First-principles data

Calculations on a surface As atom (bonded to 3 Ga, and to Hf of the adsorbate; 0.3 Å below the adsorbate-free surface's top heavy atom) beside the adsorbed product of the step HfCl4 → HfCl3* + Cl* on bare (110) face of GaAs (surface coverage 0.74 nm⁻²) with PBEsol ΔSCF on r2SCAN+rVV10 geometries (remark: its lab check passed, but had no case like this; its calibration, in a metal, may not carry over; the product may have lower forms) yield a core-level As 3d5/2 binding energy (from the vacuum level of the adsorbate-free surface, calibrated to one measured line) of 45.95 eV.